Calculated properties

N$_2$O(ads) → NO(ads) + N(ads) on Ir(111) at an O precoverage of 9.7 nm⁻², 1.03 nm² of surface per periodic cell | harmonic transition-state theory on RPBE//rev-vdW-DF2 (remark: the layer rearranges into a higher form than its reference, and a lower one may exist; the search may have missed a lower arrangement of the layer) | log10 of the reverse rate coefficient in s⁻¹ per surface site at 300 °C, for unit coverages of the reacting species 6.9 | base-10 logarithm of the reaction probability per incident gas molecule at 300 °C, if not blocked by the layer -20.3
Co(tmeda)(CH$_3$)Cl* + H* → Co(tmeda)Cl* + CH$_4$* on the Co(0001) surface, tmeda: tetramethylethylenediamine | harmonic transition-state theory on r2SCAN+rVV10//rev-vdW-DF2 (remark: the same calculation in rev-vdW-DF2 missed its lab check on barriers; a pose with a barely broken bond is lower; the barrier may be far too high, as the path may not begin at the reactant's lowest pose; only an estimate, as no saddle converged; further bonds break past the saddle) | log10 of the reverse rate coefficient in s⁻¹ per surface site at 300 °C, for unit coverages of the reacting species -5.5
dissociation of adsorbed SiH$_2$I$_2$ into adsorbed SiHI$_2$ and H on PF$_3$-precovered Co/Si-terminated CoSi(100) (4.3 PF$_3$/nm²), 1.17 nm² of surface per periodic cell | harmonic transition-state theory on RPBE//rev-vdW-DF2 | log10 of the reverse rate coefficient in s⁻¹ per surface site at 300 °C, for unit coverages of the reacting species 10.1 | base-10 logarithm of the reaction probability per incident gas molecule at 300 °C, if not blocked by the layer -17.0
CCO(a) → C2(a) + O(a) on the Mo(321) surface with a preadsorbed oxygen density of 18.9 atoms/nm², 1.11 nm² of surface per periodic cell | harmonic transition-state theory on r2SCAN+rVV10//rev-vdW-DF2 (remark: the same calculation in rev-vdW-DF2 missed its lab check on clean surfaces' barriers; the surface itself rearranges; the layer rearranges into a higher form than its reference, and a lower one may exist; an adsorbed state may be short-lived; the layer has a lower arrangement that the search missed; the barrier may be too high, as the path starts above the reactants' lowest state; counts from the reactant's rearranged layer; the top may be too high, as its layer is in a higher form than the reactant's; may include a further rebuilding of the surface) | log10 of the reverse rate coefficient in s⁻¹ per surface site at 300 °C, for unit coverages of the reacting species -9.0